First-principles data

transition-state theory on r2SCAN+rVV10 (no better than guessing on published processes) gives the initial uptake of tricarbonyl(trimethylenemethane)ruthenium after the inhibitor pyridine (100 Pa; a full layer wherever it stays) on clean (001) surface of C54-phase TiSi2 compared with an amorphous SiO2 surface bearing 4.1 OH/nm² (precursor partial pressure 10 Pa) (remark: this method missed its lab check on sticking probabilities; first steps on ideal surfaces, not a film's selectivity; one patch of a glass that a learned potential made; the limits are for a further step that takes 1 s or no time; the reference surface relaxed to a lower form; the slab has a lower form; this approach missed its lab check on selectivity; uptake on TiSi2(001) is rough) a lower limit of log10 of the uptake rate on TiSi2(001) over that on SiO2 (250 °C) of -16.6, a lower limit of log10 of the uptake rate on TiSi2(001) over that on SiO2 (350 °C) of -14.0, a upper limit of log10 of the uptake rate on TiSi2(001) over that on SiO2 (250 °C) of -15.1 and a upper limit of log10 of the uptake rate on TiSi2(001) over that on SiO2 (350 °C) of -10.7.